{"formula": "Ga2In2SbP3", "sg": "Cmm2", "case": "under +5.4% shear between [100] and [010]", "xc": "DFT (r2SCAN)", "strain energy [meV per atom]": 5.940, "shear stress τ [GPa]": 1.407}
{"formula": "Pd2Pt2Fe3Mn", "sg": "Pmmm", "case": "uniaxial strain ε = -1.2% along [100]", "xc": "MACE-MPA-0 (machine-learned potential)", "strain energy [meV per atom]": 0.711, "applied uniaxial stress (σ > 0 for tension) [GPa]": -1.282}
{"formula": "ScInO3", "sg": "P3m1", "case": "biaxially strained by +1.2% in the (11-20) plane", "xc": "DFT (PBEsol)", "strain energy [meV per atom]": 1.916, "mean in-plane stress (negative in compression) [GPa]": 2.338}
{"formula": "AgMg2Li", "sg": "Fm-3m", "case": "uniaxial strain ∥ [111]: +1.5%, transverse dimensions constant", "xc": "MACE-MPA-0 (machine-learned potential)", "strain energy [meV per atom]": 1.134, "applied uniaxial stress (σ > 0 for tension) [GPa]": 1.277}
{"formula": "CuZr2Se4", "sg": "Fd-3m", "case": "biaxially strained by +1% in the (110) plane", "xc": "PET-OMAD-S (machine-learned potential)", "strain energy [meV per atom]": 1.320, "mean in-plane stress (negative in compression) [GPa]": 1.021}
{"formula": "Ni3Pd3Na2Ge4", "sg": "P6/mmm", "case": "uniaxial strain ε = +0.5% along [0001]", "xc": "PET-OMat-S (machine-learned potential)", "strain energy [meV per atom]": 0.166, "applied uniaxial stress (σ > 0 for tension) [GPa]": 0.647}
{"formula": "matlockite-type BaFI", "sg": "P4/nmm", "case": "uniaxial strain ε = -1.5% along [110]", "xc": "PET-MAD-S 1.6 (machine-learned potential)", "strain energy [meV per atom]": 0.792, "applied uniaxial stress (σ > 0 for tension) [GPa]": -0.591}
{"formula": "SiGe", "sg": "R-3m", "case": "+3% biaxial strain in the (10-10) plane", "xc": "LAK", "strain energy [meV per atom]": 22.73, "mean in-plane stress (negative in compression) [GPa]": 5.189}
{"formula": "SnHfC2", "sg": "Cm", "case": "under +1.5% shear between [010] and [001]", "xc": "DFT (PBE)", "strain energy [meV per atom]": 0.787, "shear stress τ [GPa]": 1.033}
{"formula": "Ga4P2AsSb", "sg": "Pmm2", "case": "(100)-plane biaxial strain: +2%, cell clamped out of plane", "xc": "SevenNet-0+D3(BJ) (machine-learned potential)", "strain energy [meV per atom]": 8.683, "mean in-plane stress (negative in compression) [GPa]": 2.964}
{"formula": "Au4Ru", "sg": "R-3m", "case": "biaxially strained by -0.75% in the (0001) plane", "xc": "DFT (PBE)", "remark": "doubtful", "strain energy [meV per atom]": 1.372}
{"formula": "Zn2Hg3Se2Te3", "sg": "R3m", "case": "uniaxial strain ε = -2.4% along [11-20]", "xc": "Stillinger-Weber (force field)", "strain energy [meV per atom]": 2.216, "applied uniaxial stress (σ > 0 for tension) [GPa]": -0.963}
{"formula": "β-SbO2", "case": "uniaxial strain ∥ [100]: +3%, transverse dimensions constant", "xc": "DFT (PBEsol)", "strain energy [meV per atom]": 8.438, "applied uniaxial stress (σ > 0 for tension) [GPa]": 6.757}
{"formula": "Ta2ScYO8", "sg": "P2", "case": "(001)-plane biaxial strain: +1.5%, cell clamped out of plane", "xc": "SevenNet-0 (machine-learned potential)", "strain energy [meV per atom]": 5.843, "mean in-plane stress (negative in compression) [GPa]": 4.811}
{"formula": "orthorhombic perovskite MgGeO3", "case": "(001)-plane biaxial strain: +1%, cell clamped out of plane", "xc": "DFT-LDA", "strain energy [meV per atom]": 2.885, "mean in-plane stress (negative in compression) [GPa]": 5.009}
{"formula": "Nd2NiO4", "sg": "I4/mmm", "case": "+2% biaxial strain in the (110) plane", "xc": "PET-OMat-S (machine-learned potential)", "strain energy [meV per atom]": 10.07, "mean in-plane stress (negative in compression) [GPa]": 5.560}
{"formula": "SnSSe", "sg": "Cm", "case": "biaxially strained by -1.2% in the (100) plane", "xc": "PBE+D3(BJ)", "strain energy [meV per atom]": 1.740, "mean in-plane stress (negative in compression) [GPa]": -0.962}
{"formula": "PbHfBa2O6", "sg": "P4/mmm", "case": "uniaxial strain ε = -1.2% along [001]", "xc": "DFT (r2SCAN)", "strain energy [meV per atom]": 1.723, "applied uniaxial stress (σ > 0 for tension) [GPa]": -3.088}
{"formula": "trigonal Te", "case": "uniaxial strain ∥ [11-20]: +2%, transverse dimensions constant", "xc": "DFT-LDA", "strain energy [meV per atom]": 1.622, "applied uniaxial stress (σ > 0 for tension) [GPa]": 1.107}
{"formula": "ZrSeTe", "sg": "P-6m2", "case": "uniaxial strain ε = -1% along [11-20]", "xc": "PBE+D3(BJ)", "strain energy [meV per atom]": 0.343, "applied uniaxial stress (σ > 0 for tension) [GPa]": -0.250}
{"formula": "Sr2HfZrO6", "sg": "P4/mbm", "case": "-1.2% biaxial strain in the (001) plane", "xc": "DFT (PBE)", "strain energy [meV per atom]": 3.922, "mean in-plane stress (negative in compression) [GPa]": -3.541}
{"formula": "WSe2", "case": "ultrathin sheet, +4% in-plane biaxial strain", "xc": "GFN1-xTB (tight binding)", "strain energy [meV per atom]": 35.78, "avg. in-plane σ2D (tension > 0) [N/m]": 4.254}
{"formula": "CuAu-ordered CuInS2", "sg": "P-4m2", "case": "-1% uniaxial strain along [100]", "xc": "DFT (PBEsol)", "strain energy [meV per atom]": 0.566, "applied uniaxial stress (σ > 0 for tension) [GPa]": -0.803}
{"formula": "P", "case": "ultrathin sheet, +0.8% in-plane biaxial strain", "xc": "DFT (PBE)", "strain energy [meV per atom]": 1.141, "avg. in-plane σ2D (tension > 0) [N/m]": 0.622}
{"formula": "In3GaSe3S", "case": "sheet, +1.2% biaxial strain in its plane", "xc": "DFT-LDA", "strain energy [meV per atom]": 2.180, "avg. in-plane σ2D (tension > 0) [N/m]": 0.943}
{"formula": "ZrHfS4", "sg": "P-3m1", "case": "biaxially strained by +1.2% in the (0001) plane", "xc": "PET-MAD-S 1.6+D3(BJ) (machine-learned potential)", "strain energy [meV per atom]": 3.151, "mean in-plane stress (negative in compression) [GPa]": 1.841}
{"formula": "WVGe2Si2", "sg": "P4/mmm", "case": "(001)-plane biaxial strain: +2%, cell clamped out of plane", "xc": "SevenNet-0 (machine-learned potential)", "strain energy [meV per atom]": 11.50, "mean in-plane stress (negative in compression) [GPa]": 6.165}
{"formula": "BaCaTi2O6", "sg": "P4/mmm", "case": "+1% uniaxial strain along [110]", "xc": "DFT (PBEsol)", "strain energy [meV per atom]": 0.959, "applied uniaxial stress (σ > 0 for tension) [GPa]": 2.820}
{"formula": "RhLaGe3", "sg": "I4mm", "case": "biaxially strained by +1.2% in the (110) plane", "xc": "MACE-MPA-0 (machine-learned potential)", "strain energy [meV per atom]": 2.837, "mean in-plane stress (negative in compression) [GPa]": 1.857}
{"formula": "SnGe", "sg": "C2/m", "case": "biaxially strained by +3% in the (010) plane", "xc": "PET-OMat-S (machine-learned potential)", "strain energy [meV per atom]": 10.87, "mean in-plane stress (negative in compression) [GPa]": 2.007}
{"formula": "coesite (SiO2)", "sg": "C2/c", "case": "biaxially strained by +2.25% in the (001) plane", "xc": "DFT (PBEsol)", "strain energy [meV per atom]": 6.515, "mean in-plane stress (negative in compression) [GPa]": 4.314}
{"formula": "Sn4S5Se2Te", "sg": "Cm", "case": "biaxially strained by +1.5% in the (001) plane", "xc": "PET-MAD-S 1.6 (machine-learned potential)", "strain energy [meV per atom]": 3.359, "mean in-plane stress (negative in compression) [GPa]": 1.351}